{"formula": "Ra2PoO", "sg": "P4/nmm", "xc": "r2SCAN+rVV10", "principal component of the electric field gradient at the polonium site [×10²¹ V/m²]": -4.06, "quadrupole asymmetry parameter for polonium": 0.00, "principal component of the electric field gradient at the oxygen site [×10²¹ V/m²]": -1.40, "quadrupole asymmetry parameter for oxygen": 0.00, "magnitude of CQ(O) [MHz]": 0.870, "highest-frequency O NQR line [MHz]": 0.261}
{"formula": "Mg14CrSb", "sg": "P-6m2", "xc": "r²SCAN", "principal component of the electric field gradient at the antimony site [×10²¹ V/m²]": 4.99, "quadrupole asymmetry parameter for antimony": 0.11, "magnitude of CQ(Sb) [MHz]": 65.5, "highest-frequency Sb NQR line [MHz]": 19.6}
{"formula": "C5H6O4Zn", "sg": "P2/c", "xc": "r2SCAN+rVV10", "principal component of the electric field gradient at the zinc site [×10²¹ V/m²]": 3.57, "quadrupole asymmetry parameter for zinc": 0.25, "magnitude of CQ(Zn) [MHz]": 10.5, "highest-frequency Zn NQR line [MHz]": 3.12}
{"formula": "Y2Hf4Al3N3", "sg": "C2/c", "xc": "r²SCAN", "principal component of the electric field gradient at the yttrium site [×10²¹ V/m²]": 4.09, "quadrupole asymmetry parameter for yttrium": 0.36}
{"formula": "Chevrel-phase CuMo3S4", "sg": "P-1", "xc": "r²SCAN", "principal component of the electric field gradient at the copper site [×10²¹ V/m²]": 1.80, "quadrupole asymmetry parameter for copper": 0.92, "magnitude of CQ(Cu) [MHz]": 9.57, "highest-frequency Cu NQR line [MHz]": 5.41}
{"formula": "Ba2Pd3As2", "sg": "P2_1/c", "xc": "r2SCAN+rVV10", "principal component of the electric field gradient at the barium site [×10²¹ V/m²]": -5.10, "quadrupole asymmetry parameter for barium": 0.63, "magnitude of CQ(Ba) [MHz]": 29.1, "highest-frequency Ba NQR line [MHz]": 15.5, "principal component of the electric field gradient at the arsenic site [×10²¹ V/m²]": -10.2, "quadrupole asymmetry parameter for arsenic": 0.81}
{"formula": "tetragonal TlInTe2", "sg": "I4/mcm", "xc": "r2SCAN+rVV10", "principal component of the electric field gradient at the tellurium site [×10²¹ V/m²]": -28.1, "quadrupole asymmetry parameter for tellurium": 0.46}
{"formula": "Pb4Fe3O8Br", "sg": "P4/mmm", "xc": "r2SCAN+U", "principal component of the electric field gradient at the bromine site [×10²¹ V/m²]": 8.26, "quadrupole asymmetry parameter for bromine": 0.00, "magnitude of CQ(Br) [MHz]": 61.7, "highest-frequency Br NQR line [MHz]": 30.8}
{"formula": "PaI3Br", "sg": "C2/m", "xc": "r2SCAN+rVV10", "principal component of the electric field gradient at the bromine site [×10²¹ V/m²]": -13.8, "quadrupole asymmetry parameter for bromine": 0.37, "magnitude of CQ(Br) [MHz]": 103, "highest-frequency Br NQR line [MHz]": 52.6}
{"formula": "Sc2Pt3Si5", "sg": "Ibam", "xc": "r²SCAN", "principal component of the electric field gradient at the scandium site [×10²¹ V/m²]": -3.10, "quadrupole asymmetry parameter for scandium": 0.29, "magnitude of CQ(Sc) [MHz]": 16.5, "highest-frequency Sc NQR line [MHz]": 3.51}
{"formula": "Nb3WMo", "sg": "C2/m", "xc": "r²SCAN", "principal component of the electric field gradient at the tungsten site [×10²¹ V/m²]": -5.03, "quadrupole asymmetry parameter for tungsten": 0.55}
{"formula": "ordered ScSe0.5S0.5", "sg": "R-3m", "xc": "r²SCAN", "principal component of the electric field gradient at the sulfur site [×10²¹ V/m²]": -0.77, "quadrupole asymmetry parameter for sulfur": 0.00, "magnitude of CQ(S) [MHz]": 1.30, "highest-frequency S NQR line [MHz]": 0.650}